hydrogen-terminated (100) surface of Si₀.₅Ge₀.₅ (2×1 reconstruction, one H per dimer atom), reaction Si-H* + Hf(NMe2)4 → Si-Hf(NMe2)3* + HNMe2 (ligand exchange on a hydrogen-ended surface), periodic surface cell, 1.22 nm² by r2SCAN+rVV10 (remark: one random arrangement of the alloy) → Hf–Si distance for the bond formed in the reaction, in the product 2.76 Å